First-principles data

* bixbyite indium oxide (space group Ia-3, no. 206), iridium replacing indium (Ir(In)), charge +3, spin 3/2, on the In site with 6 O at a mean 2.18 Å, about S6 symmetry, nucleus: In with 6 O at 2.11 to 2.27 Å, 3.88 Å from the atom with the most spin, mean of 6 alike: DFT-HSE06 C_Q(¹¹⁵In) -149 MHz, asymmetry of the EFG tensor 0.42, net spin within the atom's Voronoi cell 0.000 electrons, integrated s spin density inside the atomic PAW sphere -0.001 electrons, d-orbital spin population in the atom's PAW sphere 0.001 electrons